1. RuO₂/o-Hf₀.₅Zr₀.₅O₂/RuO₂ stack in short circuit ((001)-oriented Pca2_1 film, O-terminated (100) electrodes), 8 cation planes thick, ordered alloy, rutile RuO2 strained to fit the film, abrupt single-domain model, polarization counted from cubic fluorite, with 1 O added for each outermost cation at its top interface: spin-polarized r2SCAN+rVV10 on geometries relaxed without spin (remark: not checked against measurements; an energy is sensitive to spin) excess energy of the P↑ state over the P↓ state -0.79 J/m^2
2. short-circuited Pt/o-Hf₀.₅Zr₀.₅O₂/Pt heterostructure (polar Pca2_1 phase, all layers (111)-oriented), 6 cation planes thick, ordered alloy, fcc Pt strained to fit the film, abrupt single-domain model, polarization counted from cubic fluorite, with Si in place of all the outermost cations at its top interface: PBEsol with a finer k-mesh on r2SCAN+rVV10 geometries (remark: not checked against measurements; an electrode reconstructed; an energy is sensitive to the k-mesh) excess energy of the P↑ state over the P↓ state 0.57 J/m^2
3. a shorted capacitor of polar (Pca21) ZrO2 (111) between Ru(0001) electrodes, 6 cation planes thick, hcp Ru strained to fit the film, abrupt single-domain model, polarization counted from cubic fluorite, with 1/2 O removed for each outermost cation at its top interface: PBEsol with a finer k-mesh on r2SCAN+rVV10 geometries (remark: not checked against measurements) excess energy of the P↑ state over the P↓ state -0.11 J/m^2
4. a shorted capacitor of polar (Pca21) Hf0.5Zr0.5O2 (001) between Ta-ended TaN(111) electrodes, 8 cation planes thick, ordered alloy, rock-salt TaN strained to fit the film, abrupt single-domain model, polarization counted from cubic fluorite, with 1 O removed for each outermost cation at its top interface: PBEsol with a finer k-mesh on r2SCAN+rVV10 geometries (remark: not checked against measurements; an electrode reconstructed) excess energy of the P↑ state over the P↓ state 0.13 J/m^2
5. shorted MIM structure with nickel-terminated NiAl(001) plates and a (001)-oriented P4mm PbTiO₃ insulator, 16 cation-plane slab terminated by TiO₂ at the bottom and PbO at the top, NiAl electrodes (CsCl structure type) strained in-plane to the film, abrupt interfaces, single-domain polarization: PBEsol with a finer k-mesh on r2SCAN+rVV10 geometries (remark: not checked against measurements) excess energy of the P↑ state over the P↓ state -0.54 J/m^2
6. MFM capacitor of wurtzite-structure Al₀.₆₇Sc₀.₃₃N (0001) on Pt(111) and under Au(111), with the electrodes shorted, 8 cation planes thick, ordered alloy with zigzag chains of the rarer cation, fcc Pt and fcc Au strained to fit the film, abrupt single-domain model: spin-polarized r2SCAN+rVV10 on geometries relaxed without spin (remark: not checked against measurements) excess energy of the P↑ state over the P↓ state -0.18 J/m^2
7. short-circuited Pd(001)/PbZr₀.₅Ti₀.₅O₃(001)/Pd(001) capacitor with a tetragonal P4mm film, 16 cation planes thick, ending in (Zr,Ti)O2 below and PbO above, ordered alloy, fcc Pd strained to fit the film, single domain: RPBE on r2SCAN+rVV10 geometries (remark: not checked against measurements; an interface reacted) excess energy of the P↑ state over the P↓ state -1.70 J/m^2
8. a shorted capacitor of polar (Pca21) ZrO2 (001) on Ti-ended TiN(111) and under Mo(110), 8 cation planes thick, rock-salt TiN and bcc Mo strained to fit the film, abrupt single-domain model, polarization counted from cubic fluorite: PBEsol with a finer k-mesh on r2SCAN+rVV10 geometries (remark: not checked against measurements) excess energy of the P↑ state over the P↓ state -0.52 J/m^2
9. a shorted capacitor of polar (Pca21) Hf0.5Zr0.5O2 (111) between Rh(111) electrodes, 6 cation planes thick, ordered alloy, fcc Rh strained to fit the film, abrupt single-domain model, polarization counted from cubic fluorite, with 1 O removed for each outermost cation at its top interface: PBEsol with a finer k-mesh on r2SCAN+rVV10 geometries (remark: not checked against measurements) excess energy of the P↑ state over the P↓ state 0.39 J/m^2